Simulation summary

compound  symmetry  system  theory  remark  ¹⁷O nuclear quadrupole coupling e²Qq/h [MHz]  N↑ − N↓ in the atom's Voronoi cell [electrons]
Hf1 O2  Pca2₁  Mg_Hf-Hᵢ associate, charge 0, spin 1/2, about C1 symmetry, nucleus: O with 2 Hf at 2.00 to 2.09 Å and 1 Mg at 2.13 Å, 2.64 Å from the atom with the most spin  r2SCAN on HSE06 geometries  this charge is never the stable one; the electron may be partly the host's own  -0.90  0.074